glassy InGaZnO4, O atom (bonded to 1 In, 1 Ga and 2 Zn; 3.20 Å from the defect) at an O vacancy holding two H (charge 0; as two H on metals; the missing O was bonded to 3 In and 1 Ga; nearest metals Ga at 1.7 Å, In at 2.1 Å, In at 2.3 Å, In at 2.6 Å and Zn at 3.4 Å)
functional: DFT-r2SCAN
remark: such values missed their lab check; a learned potential made the glass
nuclear quadrupole coupling constant C_Q of ¹⁷O: -2.95 MHz
EFG tensor asymmetry: 0.86